Calculated properties

Formula & Symmetry & Case & Theory & Result \\
\hline
K2Cu3Se3 & P63/mcm & (11-22) surface & r2SCAN+rVV10 & surface energy 0.35 J/m² \\
α-SrCN2 & - & - & r2SCAN+rVV10 & density 3.23 g/cm³; energy above competing phases -396 meV/atom; cohesive energy 5.82 eV/atom \\
Li4PbTe3 & R-3m, #166 & - & Meep, on r2SCAN+rVV10 with the gap of HSE06 & wire-grid extinction ratio at 248 nm 20.3 dB; wire-grid transmittance at 248 nm 44 % \\
La2NiTe6 & Amm2, #38 & - & r2SCAN & volume 29.9 Å³ per atom \\